Relaxed structures from a DFT study of interstitial Cl at the 90° Shockley partial in Ge (Fd-3m)

They can include metastable forms and reference structures, such as a clean host or a free molecule. Learned potentials proposed many of the starting structures, and made any amorphous part.

The defect in the dipole's cell (ClGe576, charge -1), relaxed in r2SCAN:
577
Lattice="19.6666 -19.7399 -0.006 21.9507 19.7399 -0.0039 0 0 16.0607" pbc="T T T"
Ge 17.187 -13.565 0.038
Ge 24.109 -13.554 0.036
Ge 19.499 -12.739 0.032
Ge 26.376 -12.683 0.028
Ge 12.451 -10.274 0.025
Ge 7.798 -6.938 0.047
Ge 10.13 -6.037 0.043
Ge 34.411 6.96 0.024
Ge 29.747 10.297 0.022
Ge 15.839 12.696 0.039
Ge 22.714 12.745 0.032
Ge 18.111 13.552 0.037
Ge 25.024 13.571 0.04
Ge 21.944 -16.855 0.092
Ge 17.3 -16.027 0.078
Ge 10.123 -3.516 0.062
Ge 33.199 -2.991 0.137
Ge 5.282 -2.865 0.102
Ge 36.951 2.84 0.076
Ge 9.038 3.027 0.112
Ge 4.544 3.733 0.094
Ge 18.025 16 0.087
Ge 24.928 16.03 0.085
Ge 20.289 16.857 0.096
Ge 4.946 -0.404 0.246
Ge 39.644 -0.421 0.171
Ge 2.597 0.424 0.179
Ge 37.283 0.381 0.241
Ge 9.493 0.649 0.524
Ge 32.75 -0.6 0.582
Cl 31.992 2.475 1.272
Ge 30.362 -0.615 1.547
Ge 11.853 0.665 1.507
Ge 16.443 -0.414 1.775
Ge 23.391 -0.405 1.845
Ge 18.799 0.412 1.842
Ge 25.753 0.42 1.788
Ge 29.776 -10.221 1.941
Ge 32.088 -7.083 1.941
Ge 25.23 -6.984 1.945
Ge 20.664 -6.162 1.947
Ge 27.53 -6.176 1.926
Ge 20.773 -3.701 1.908
Ge 27.593 -3.736 1.887
Ge 13.728 -3.628 1.9
Ge 29.901 -3.006 1.872
Ge 16.13 -2.864 1.897
Ge 23.105 -2.858 1.9
Ge 19.089 2.864 1.895
Ge 26.07 2.87 1.883
Ge 12.303 3.047 1.866
Ge 21.419 3.708 1.904
Ge 28.476 3.653 1.871
Ge 14.615 3.754 1.881
Ge 28.521 6.132 1.946
Ge 14.675 6.194 1.923
Ge 21.536 6.169 1.944
Ge 16.975 6.996 1.945
Ge 23.864 7 1.949
Ge 10.121 7.105 1.94
Ge 12.433 10.242 1.946
Ge 20.667 -13.562 2.046
Ge 16.003 -12.74 2.039
Ge 22.959 -12.729 2.037
Ge 15.974 -10.267 2.006
Ge 22.919 -10.274 1.994
Ge 18.304 -9.452 1.994
Ge 11.288 -9.421 2.038
Ge 25.21 -9.43 1.983
Ge 18.334 -6.988 1.954
Ge 11.303 -6.909 2.039
Ge 34.363 -6.248 2.049
Ge 13.662 -6.113 1.959
Ge 7.851 6.258 2.046
Ge 30.883 6.914 2.045
Ge 17 9.44 1.987
Ge 30.92 9.431 2.032
Ge 23.904 9.464 1.991
Ge 19.292 10.28 1.995
Ge 26.232 10.286 2.002
Ge 19.258 12.734 2.042
Ge 26.212 12.758 2.042
Ge 21.55 13.568 2.048
Ge 18.489 -16.855 2.1
Ge 20.778 -16.019 2.091
Ge 13.668 -13.563 2.062
Ge 6.586 -6.139 2.058
Ge 34.316 -3.82 2.129
Ge 6.513 -3.665 2.097
Ge 36.571 -2.958 2.122
Ge 8.831 -2.765 2.107
Ge 5.689 2.899 2.112
Ge 35.848 3.713 2.103
Ge 7.91 3.827 2.106
Ge 21.451 16.023 2.097
Ge 23.74 16.858 2.1
Ge 1.487 -0.417 2.179
Ge 40.759 0.422 2.173
Ge 36.275 -0.525 2.301
Ge 6.053 0.447 2.278
Ge 8.431 -0.321 2.464
Ge 33.927 0.123 2.614
Ge 33.795 2.571 2.761
Ge 12.925 -0.308 3.587
Ge 29.28 0.313 3.63
Ge 26.879 -0.41 3.778
Ge 15.322 0.423 3.758
Ge 28.628 -7.023 3.938
Ge 30.941 -6.316 3.936
Ge 24.117 -6.143 3.948
Ge 30.942 -3.914 3.907
Ge 17.28 -3.698 3.91
Ge 24.221 -3.684 3.91
Ge 19.64 -2.874 3.912
Ge 26.541 -2.858 3.89
Ge 12.56 -2.76 3.899
Ge 19.921 -0.42 3.854
Ge 22.272 0.425 3.857
Ge 29.667 2.764 3.888
Ge 15.663 2.869 3.88
Ge 22.558 2.88 3.903
Ge 17.979 3.696 3.905
Ge 24.92 3.708 3.898
Ge 11.253 3.933 3.896
Ge 18.086 6.154 3.947
Ge 25.021 6.174 3.949
Ge 11.259 6.335 3.935
Ge 13.573 7.038 3.935
Ge 19.504 -12.734 4.047
Ge 26.374 -12.687 4.042
Ge 12.46 -10.274 4.045
Ge 19.466 -10.272 4.008
Ge 26.339 -10.253 3.995
Ge 14.8 -9.445 4.011
Ge 21.777 -9.444 3.997
Ge 28.629 -9.441 3.951
Ge 14.826 -6.961 3.97
Ge 21.807 -6.984 3.959
Ge 17.179 -6.164 3.957
Ge 20.396 6.993 3.955
Ge 27.373 6.98 3.966
Ge 13.577 9.457 3.956
Ge 20.433 9.452 3.998
Ge 27.409 9.462 4.003
Ge 15.87 10.261 4
Ge 22.743 10.284 4.004
Ge 29.749 10.295 4.036
Ge 22.714 12.745 4.049
Ge 21.942 -16.855 4.108
Ge 17.339 -16.016 4.121
Ge 17.192 -13.557 4.059
Ge 24.107 -13.556 4.051
Ge 7.799 -6.94 4.059
Ge 10.131 -6.037 4.059
Ge 10.122 -3.517 4.077
Ge 5.282 -2.864 4.117
Ge 9.036 3.028 4.126
Ge 4.543 3.732 4.109
Ge 32.102 6.051 4.063
Ge 34.422 6.963 4.072
Ge 15.841 12.693 4.056
Ge 18.116 13.544 4.067
Ge 25.023 13.571 4.055
Ge 18.035 15.987 4.135
Ge 24.928 16.03 4.1
Ge 20.294 16.857 4.118
Ge 33.181 -3.07 4.171
Ge 39.68 -0.418 4.201
Ge 2.595 0.425 4.195
Ge 36.999 2.868 4.159
Ge 4.945 -0.404 4.261
Ge 37.339 0.401 4.274
Ge 32.126 3.537 4.306
Ge 9.491 0.649 4.539
Ge 32.734 -0.709 4.628
Ge 11.852 0.665 5.521
Ge 30.352 -0.645 5.583
Ge 16.443 -0.414 5.789
Ge 25.753 0.42 5.804
Ge 27.528 -6.181 5.943
Ge 20.774 -3.701 5.923
Ge 27.588 -3.743 5.907
Ge 13.729 -3.628 5.915
Ge 29.899 -3.03 5.898
Ge 16.13 -2.863 5.911
Ge 23.106 -2.858 5.915
Ge 23.392 -0.405 5.858
Ge 18.8 0.412 5.854
Ge 19.091 2.864 5.906
Ge 26.071 2.87 5.896
Ge 12.3 3.047 5.879
Ge 28.476 3.641 5.894
Ge 21.423 3.707 5.912
Ge 14.61 3.755 5.893
Ge 14.673 6.195 5.937
Ge 15.975 -10.271 6.024
Ge 22.919 -10.274 6.01
Ge 29.775 -10.222 5.957
Ge 18.304 -9.453 6.011
Ge 25.209 -9.431 5.999
Ge 32.086 -7.082 5.958
Ge 18.335 -6.988 5.969
Ge 25.229 -6.987 5.961
Ge 20.665 -6.162 5.963
Ge 13.663 -6.113 5.973
Ge 28.54 6.125 5.963
Ge 21.536 6.169 5.957
Ge 30.9 6.924 6.046
Ge 16.973 6.997 5.959
Ge 23.865 6.999 5.961
Ge 10.12 7.104 5.955
Ge 16.999 9.44 6.003
Ge 30.919 9.435 6.042
Ge 23.904 9.464 6.005
Ge 12.431 10.242 5.963
Ge 19.292 10.276 6.014
Ge 26.232 10.287 6.014
Ge 18.511 -16.853 6.135
Ge 20.793 -16.015 6.115
Ge 13.684 -13.588 6.086
Ge 20.669 -13.56 6.063
Ge 16.007 -12.743 6.063
Ge 22.96 -12.728 6.053
Ge 11.288 -9.419 6.053
Ge 11.304 -6.909 6.054
Ge 34.369 -6.267 6.073
Ge 6.586 -6.138 6.07
Ge 6.513 -3.664 6.11
Ge 36.538 -2.903 6.13
Ge 8.83 -2.764 6.122
Ge 5.689 2.899 6.127
Ge 35.731 3.678 6.143
Ge 7.91 3.827 6.122
Ge 7.851 6.258 6.062
Ge 19.26 12.727 6.067
Ge 26.212 12.759 6.055
Ge 21.549 13.569 6.064
Ge 21.455 16.024 6.116
Ge 23.742 16.858 6.118
Ge 34.318 -3.846 6.158
Ge 1.498 -0.417 6.203
Ge 40.778 0.425 6.204
Ge 36.199 -0.447 6.281
Ge 6.051 0.448 6.293
Ge 33.425 2.759 6.276
Ge 8.43 -0.32 6.479
Ge 33.828 0.31 6.527
Ge 12.924 -0.308 7.601
Ge 29.264 0.309 7.655
Ge 26.869 -0.413 7.796
Ge 15.322 0.423 7.771
Ge 30.955 -3.909 7.93
Ge 17.279 -3.699 7.925
Ge 24.218 -3.687 7.927
Ge 19.639 -2.875 7.926
Ge 26.536 -2.86 7.907
Ge 12.559 -2.759 7.913
Ge 19.918 -0.421 7.867
Ge 22.267 0.425 7.868
Ge 29.628 2.766 7.903
Ge 15.658 2.87 7.891
Ge 22.552 2.88 7.915
Ge 17.971 3.696 7.911
Ge 24.912 3.708 7.905
Ge 11.255 3.933 7.913
Ge 19.466 -10.274 8.024
Ge 26.342 -10.252 8.011
Ge 14.795 -9.449 8.026
Ge 21.776 -9.445 8.013
Ge 28.631 -9.438 7.967
Ge 14.824 -6.964 7.985
Ge 21.806 -6.985 7.975
Ge 28.632 -7.02 7.954
Ge 30.947 -6.311 7.956
Ge 17.178 -6.165 7.972
Ge 24.115 -6.145 7.964
Ge 18.084 6.154 7.96
Ge 25.021 6.175 7.961
Ge 11.26 6.334 7.951
Ge 13.574 7.038 7.95
Ge 20.393 6.993 7.967
Ge 27.373 6.981 7.971
Ge 13.578 9.457 7.972
Ge 20.432 9.451 8.014
Ge 27.409 9.464 8.015
Ge 15.872 10.256 8.021
Ge 22.74 10.287 8.015
Ge 29.748 10.3 8.044
Ge 21.951 -16.854 8.13
Ge 17.307 -16.022 8.126
Ge 17.195 -13.562 8.076
Ge 24.109 -13.555 8.067
Ge 19.504 -12.735 8.065
Ge 26.375 -12.685 8.058
Ge 12.455 -10.282 8.058
Ge 7.798 -6.936 8.071
Ge 10.13 -6.036 8.072
Ge 10.122 -3.515 8.091
Ge 5.283 -2.861 8.131
Ge 9.037 3.028 8.142
Ge 4.549 3.733 8.128
Ge 32.074 6.048 8.067
Ge 34.407 6.953 8.076
Ge 15.842 12.687 8.081
Ge 22.713 12.748 8.063
Ge 18.108 13.561 8.076
Ge 25.023 13.575 8.067
Ge 18.017 16.013 8.135
Ge 24.929 16.033 8.116
Ge 20.286 16.86 8.13
Ge 33.181 -3.015 8.161
Ge 39.652 -0.417 8.206
Ge 2.601 0.425 8.217
Ge 36.957 2.867 8.15
Ge 32.069 3.527 8.156
Ge 4.949 -0.402 8.28
Ge 37.301 0.405 8.271
Ge 32.713 -0.633 8.567
Ge 9.491 0.649 8.555
Ge 11.853 0.665 9.537
Ge 30.355 -0.634 9.601
Ge 16.441 -0.415 9.803
Ge 25.737 0.419 9.816
Ge 20.771 -3.702 9.938
Ge 27.59 -3.742 9.922
Ge 13.728 -3.627 9.929
Ge 29.899 -3.02 9.913
Ge 16.129 -2.864 9.925
Ge 23.102 -2.86 9.93
Ge 23.381 -0.407 9.873
Ge 18.797 0.411 9.868
Ge 19.073 2.864 9.913
Ge 26.046 2.871 9.909
Ge 12.303 3.047 9.896
Ge 28.445 3.648 9.896
Ge 21.396 3.709 9.912
Ge 14.615 3.754 9.91
Ge 15.973 -10.273 10.037
Ge 22.919 -10.275 10.026
Ge 29.777 -10.221 9.972
Ge 18.301 -9.454 10.026
Ge 25.209 -9.432 10.014
Ge 32.087 -7.084 9.974
Ge 18.334 -6.989 9.984
Ge 25.229 -6.988 9.976
Ge 20.663 -6.163 9.978
Ge 27.528 -6.18 9.958
Ge 13.662 -6.112 9.988
Ge 28.529 6.132 9.974
Ge 14.675 6.194 9.954
Ge 21.53 6.169 9.967
Ge 30.888 6.938 10.045
Ge 16.976 6.994 9.977
Ge 23.857 7.005 9.967
Ge 10.121 7.105 9.971
Ge 17.001 9.437 10.022
Ge 23.9 9.469 10.015
Ge 12.433 10.242 9.979
Ge 19.291 10.282 10.027
Ge 26.226 10.297 10.02
Ge 18.495 -16.854 10.138
Ge 20.782 -16.018 10.127
Ge 13.675 -13.588 10.089
Ge 20.669 -13.562 10.078
Ge 16 -12.746 10.074
Ge 22.96 -12.729 10.069
Ge 11.285 -9.416 10.063
Ge 11.303 -6.907 10.068
Ge 34.361 -6.245 10.082
Ge 6.583 -6.129 10.08
Ge 6.513 -3.658 10.123
Ge 36.531 -2.891 10.143
Ge 8.832 -2.763 10.137
Ge 33.385 2.76 10.133
Ge 5.693 2.899 10.145
Ge 35.7 3.678 10.13
Ge 7.914 3.828 10.139
Ge 7.852 6.258 10.078
Ge 30.913 9.446 10.052
Ge 19.256 12.737 10.076
Ge 26.211 12.766 10.066
Ge 21.548 13.57 10.079
Ge 21.449 16.025 10.128
Ge 23.738 16.858 10.131
Ge 34.305 -3.816 10.154
Ge 1.484 -0.417 10.215
Ge 40.758 0.424 10.209
Ge 36.176 -0.436 10.29
Ge 6.055 0.447 10.312
Ge 8.433 -0.32 10.496
Ge 33.8 0.326 10.506
Ge 12.926 -0.307 11.617
Ge 29.235 0.318 11.651
Ge 26.851 -0.414 11.807
Ge 15.324 0.423 11.788
Ge 30.955 -3.907 11.941
Ge 17.277 -3.7 11.94
Ge 24.216 -3.688 11.942
Ge 19.635 -2.877 11.941
Ge 26.533 -2.862 11.921
Ge 12.561 -2.758 11.929
Ge 19.913 -0.422 11.883
Ge 22.259 0.422 11.884
Ge 29.593 2.775 11.892
Ge 15.664 2.869 11.91
Ge 22.506 2.88 11.913
Ge 17.98 3.694 11.934
Ge 24.839 3.719 11.883
Ge 11.258 3.933 11.929
Ge 19.464 -10.276 12.038
Ge 26.342 -10.252 12.026
Ge 14.793 -9.448 12.038
Ge 21.775 -9.446 12.028
Ge 28.631 -9.437 11.982
Ge 14.823 -6.964 12
Ge 21.804 -6.986 11.99
Ge 28.633 -7.019 11.969
Ge 30.947 -6.31 11.971
Ge 17.176 -6.166 11.986
Ge 24.114 -6.147 11.979
Ge 32.054 3.539 12.041
Ge 18.087 6.151 11.978
Ge 25.002 6.182 11.968
Ge 11.261 6.335 11.967
Ge 13.575 7.038 11.966
Ge 20.396 6.991 11.983
Ge 27.349 7.007 11.965
Ge 13.579 9.458 11.988
Ge 20.434 9.45 12.027
Ge 27.397 9.483 12.021
Ge 15.87 10.265 12.033
Ge 22.743 10.285 12.033
Ge 29.734 10.327 12.042
Ge 21.947 -16.856 12.14
Ge 17.295 -16.023 12.132
Ge 17.191 -13.562 12.085
Ge 24.109 -13.555 12.083
Ge 19.501 -12.737 12.078
Ge 26.375 -12.685 12.074
Ge 12.452 -10.278 12.069
Ge 7.793 -6.919 12.08
Ge 10.131 -6.033 12.086
Ge 10.124 -3.514 12.107
Ge 5.283 -2.864 12.148
Ge 36.937 2.871 12.144
Ge 4.546 3.733 12.141
Ge 32.064 6.065 12.057
Ge 34.402 6.958 12.078
Ge 15.838 12.699 12.088
Ge 22.714 12.746 12.078
Ge 18.106 13.565 12.089
Ge 25.024 13.572 12.084
Ge 18.012 16.018 12.145
Ge 24.929 16.031 12.13
Ge 20.282 16.862 12.143
Ge 33.179 -3.006 12.173
Ge 39.641 -0.416 12.219
Ge 2.594 0.424 12.228
Ge 9.04 3.028 12.158
Ge 4.944 -0.404 12.294
Ge 37.286 0.411 12.279
Ge 32.7 -0.623 12.569
Ge 9.494 0.649 12.571
Ge 30.34 -0.633 13.583
Ge 11.854 0.665 13.553
Ge 16.443 -0.414 13.82
Ge 25.728 0.414 13.83
Ge 28.27 3.693 13.783
Ge 27.592 -3.741 13.936
Ge 13.729 -3.627 13.945
Ge 29.903 -3.019 13.924
Ge 16.13 -2.863 13.941
Ge 23.097 -2.862 13.944
Ge 23.375 -0.411 13.889
Ge 18.799 0.411 13.887
Ge 19.088 2.863 13.94
Ge 25.937 2.875 13.877
Ge 12.305 3.046 13.912
Ge 21.417 3.707 13.947
Ge 14.616 3.754 13.927
Ge 22.919 -10.275 14.04
Ge 29.777 -10.22 13.988
Ge 18.301 -9.454 14.04
Ge 25.209 -9.431 14.029
Ge 32.087 -7.081 13.989
Ge 18.333 -6.989 13.999
Ge 25.229 -6.986 13.991
Ge 20.661 -6.164 13.993
Ge 27.529 -6.179 13.972
Ge 13.662 -6.111 14.003
Ge 20.767 -3.704 13.953
Ge 33.394 2.761 14.028
Ge 14.676 6.193 13.969
Ge 21.533 6.168 13.988
Ge 28.495 6.162 13.965
Ge 16.976 6.996 13.991
Ge 23.86 7.001 13.99
Ge 30.855 6.997 14.009
Ge 10.122 7.105 13.986
Ge 17 9.44 14.033
Ge 23.904 9.465 14.035
Ge 30.896 9.487 14.046
Ge 12.433 10.244 13.994
Ge 19.293 10.278 14.039
Ge 26.231 10.29 14.044
Ge 18.493 -16.855 14.142
Ge 20.78 -16.018 14.137
Ge 13.675 -13.578 14.091
Ge 20.667 -13.563 14.091
Ge 16.002 -12.742 14.085
Ge 22.958 -12.729 14.084
Ge 15.972 -10.27 14.05
Ge 11.283 -9.414 14.075
Ge 11.303 -6.905 14.083
Ge 34.36 -6.241 14.096
Ge 6.586 -6.138 14.103
Ge 6.514 -3.665 14.143
Ge 35.703 3.691 14.133
Ge 7.852 6.259 14.093
Ge 19.259 12.731 14.084
Ge 26.212 12.761 14.086
Ge 21.549 13.569 14.092
Ge 21.451 16.025 14.139
Ge 23.74 16.857 14.145
Ge 34.304 -3.811 14.168
Ge 36.53 -2.889 14.156
Ge 8.831 -2.764 14.153
Ge 1.483 -0.418 14.229
Ge 40.754 0.423 14.221
Ge 5.691 2.899 14.159
Ge 7.912 3.827 14.153
Ge 36.166 -0.431 14.302
Ge 6.053 0.447 14.324
Ge 8.432 -0.321 14.51
Ge 33.778 0.33 14.524
Ge 31.69 3.785 15.474
Ge 12.927 -0.308 15.633
Ge 29.26 0.327 15.642
Ge 29.361 2.824 15.744
Ge 26.868 -0.411 15.819
Ge 15.324 0.423 15.804
Ge 26.533 -2.86 15.932
Ge 12.56 -2.759 15.945
Ge 19.917 -0.421 15.902
Ge 22.266 0.424 15.905
Ge 15.664 2.869 15.926
Ge 24.901 3.711 15.947
Ge 11.256 3.932 15.944
Ge 26.344 -10.248 16.041
Ge 21.774 -9.446 16.043
Ge 28.634 -9.432 15.997
Ge 14.823 -6.962 16.015
Ge 21.804 -6.986 16.005
Ge 28.638 -7.012 15.983
Ge 30.953 -6.297 15.985
Ge 17.177 -6.165 16.002
Ge 24.114 -6.145 15.994
Ge 30.969 -3.89 15.957
Ge 17.278 -3.699 15.956
Ge 24.215 -3.686 15.955
Ge 19.637 -2.876 15.958
Ge 22.546 2.879 15.954
Ge 17.98 3.695 15.951
Ge 18.087 6.153 15.993
Ge 25.013 6.176 15.994
Ge 32.028 6.184 16.036
Ge 11.261 6.334 15.981
Ge 13.575 7.037 15.981
Ge 20.397 6.992 16.001
Ge 27.363 6.987 16.002
Ge 13.579 9.456 16.002
Ge 20.434 9.452 16.043
Ge 27.406 9.468 16.048
Ge 15.87 10.264 16.046
Ge 22.743 10.284 16.049
Ge 19.464 -10.277 16.052
Ge 14.794 -9.446 16.053
